DFT results

| Crystal | Symmetry | Case | Theory | Result |
|---|---|---|---|---|
| Sr2N | R-3m | in the Ca2N lattice | rVV10 | DOS near E_F (about ±0.2 eV) 0.393 states/eV per atom; average Fermi velocity 3.919 10⁵ m/s |
| Hf2O3 | C2/m | - | HSE06 | DOS near E_F (about ±0.2 eV) 0.256 states/eV per atom |